free-standing TiO2 in the rutile structure (P42/mnm, (001) slab, thickness = 10 cation layers), 2×2 slab, coverage of 8 HF per 84 Å² on each face
functional: r²SCAN+rVV10
remark: not checked against measurements
polar displacement of the cations relative to the anions in the film's middle (in-plane magnitude): 0.025 Å
polar displacement of the cations relative to the anions in the film's middle (out-of-plane magnitude): 0.000 Å

reaction Mo(N(CH3)2)4(g) + 2 CH3CH2I(g) → Mo(s) + HN(CH3)2(g) + 2 CH2CHI(g) + 2 C2H6(g) + 2 CH2NH(g) + NH3(g)
functional: optB88-vdW//rev-vdW-DF2
remark: this method missed its lab check, putting depositions too far uphill
electronic reaction energy: 2.39 eV
reaction free energy with each gas at 1 bar (200 °C): -1.63 eV
reaction free energy with each gas at 1 bar (300 °C): -2.41 eV
reaction free energy with each gas at 1 bar (400 °C): -3.16 eV

monoclinic hafnium oxide in P21/c, No. 14, complex of substitutional Ti on the Hf site and N in an interstitial position, overall spin moment 0 μB when the defect charge is +1, 1 μB when it is 0, metastable arrangement when it is +1
functional: DFT-r2SCAN
remark: one charge is never the lowest (negative U); the host also self-traps holes; such energies were too low in their lab check
vertical emission energy if radiative (hole capture at charge 0): 0.07 eV
vertical photoionization energy (hole release from charge +1): 2.25 eV

alpha-quartz silica in P3221, No. 154, complex of substitutional Ge on the Si site and substitutional Mg on the Si site, ground-state structure at each charge state q
functional: DFT-HSE06
remark: not checked against measurements
change in formation energy at a hydrostatic volume change of -1.5% (charge -2, Fermi level at the valence band top): 53 meV
change in formation energy at a hydrostatic volume change of +1.5% (charge -2, Fermi level at the valence band top): -54 meV
change in formation energy at -2% biaxial strain in the (001) plane (charge -2, Fermi level at the valence band top): 164 meV
change in formation energy at +2% biaxial strain in the (001) plane (charge -2, Fermi level at the valence band top): -189 meV
change in formation energy at -1% strain under uniaxial stress along [100] in the most favourable orientation (charge -2, Fermi level at the valence band top): 10 meV
change in formation energy at +1% strain under uniaxial stress along [100] in the most favourable orientation (charge -2, Fermi level at the valence band top): -85 meV

bare tetragonal SrTiO3(001), SrO-ended, ordered monolayer of the thiol C18H38S (R-SH → RS* + H*, R = octadecyl, H* on a surface anion), packing density 3.3 molecules/nm², 1 per supercell
functional: BEEF-vdW on rev-vdW-DF2 geometries
remark: this kind of calculation missed its lab check; such changes were mostly too negative
change in work function on coating (the step in the vacuum level, with no band bending): 2.53 eV

[Cd(CH2N5)2(H2O)4] species in an aqueous medium, distorted octahedral, singlet, ligand bound by 2 ring N; ligand, in any protonation state: 5-aminotetrazolate
functional: ωB97M-V/SMD//B3LYP-D4 with no outer waters
Wiberg bond order from Cd to the ligand's ring N: 0.20
lowest Wiberg bond order from Cd to water: 0.07
highest Wiberg bond order from Cd to water: 0.08

TiN-on-TiN(100) thermal ALD (N/Ti-terminated starting surface, Ti(C6H6)2 pulse then (CH3)3CNH2 pulse), doses: 10 Pa for 2 s then 100 Pa for 10 s, with 5 s purges
functional: a mean-field microkinetic model on optB88-vdW//rev-vdW-DF2 (worse than guessing on published processes)
remark: this model missed its lab check; the model lacks some of a nitride's states, so a lack of growth may be false; growth from the precursor alone may be false; the model has no sink for the precursor's carbon, so any that stays limits growth; near this end, the lack of growth may be false, as a ligand can't leave in the model
lowest temperature of the ALD window (scanned from 50 to 400 °C): 300 °C

amorphous Ga-Zn oxide (Ga:Zn = 5:1), Ga atom (with a share of the trapped electrons; neighbours O at 1.87, 1.87 and 1.91 Å; nearest metal Ga at 2.41 Å; 1.45 Å from the defect) at an O vacancy (charge 0; the missing O was bonded to 2 Ga and 1 Zn; nearest metals Ga at 1.4 Å, Ga at 1.6 Å, Zn at 2.3 Å, Ga at 2.8 Å and Ga at 3.2 Å)
functional: HSE06 ΔSCF on r²SCAN geometries
remark: not checked against measurements; a learned potential made the glass
core-level Ga 2p binding-energy shift (relative to its element's mean in the defect-free film): -0.38 eV

gaseous BMe2(NC4H8), name: dimethyl(pyrrolidino)borane
functional: PBE0-D3(BJ)//ωB97X-D3(BJ)
vertical ionization energy: 8.48 eV

titanium monosilicide (TiSi) in Pnma, No. 62, Zr in solid solution, rich limits from the elemental reference phases or the onset of spontaneous vacancy formation, neglecting secondary compound phases
functional: RPBE on r²SCAN geometries
remark: the same calculation in r2SCAN missed its lab check
equilibrium activation energy of diffusion by Ti vacancies, from its most stable site (Ti-rich): 6.29 eV
equilibrium activation energy of diffusion by Ti vacancies, from its most stable site (Si-rich): 4.81 eV

the gas-phase dissociative ionization e⁻ + Mn(EtCp)(OH) → Mn(EtCp)⁺ + OH + 2 e⁻
functional: r²SCAN-D4//ωB97X-D3(BJ)
remark: not checked against measurements
thermochemical threshold energy at 0 K: 10.70 eV

a-InGaO (In:Ga = 3:1), O atom (bonded to 4 In; 3.34 Å from the defect) at interstitial H (charge +1; as a hydroxyl; nearest metals In at 2.5 Å, In at 2.7 Å, In at 2.9 Å, In at 3.2 Å and In at 3.3 Å)
functional: LAK on r²SCAN geometries
remark: such values missed their lab check; a learned potential made the glass
quadrupole coupling C_Q of ¹⁷O: 3.12 MHz